| Crystal | Symmetry | Method | Largest spin moment within a sphere [μB] |
|---|---|---|---|
| KOsF$_{6}$ | R-3 | r2SCAN | 1.42 |
| CoIr6Zn | C2/m | r2SCAN | 1.99 |